crystal, case, method, remark, "adsorption energy of the intact molecule, negative when bound [eV]"
"methylated amorphous SiO2 (a model of SiOCH), with 2.8 Si-CH3 and 1.4 OH per nm²", "tetrakis(dimethylamido)hafnium adsorbed on a full inhibitor layer of acetic acid (bound by AcOH + OH* → C2H3O2* + H2O; 0.7 per nm²), 1.45 nm² cell", optB88-vdW//r2SCAN+rVV10, not checked against measurements; one patch of a glass that a learned potential made; the slab may have a lower form, -1.09
clean Ru(0001), "octylphosphonic acid adsorbed, 1.57 nm² cell", rev-vdW-DF2//r2SCAN+rVV10, this method missed its lab check on desorption; crowded by its periodic images, -1.88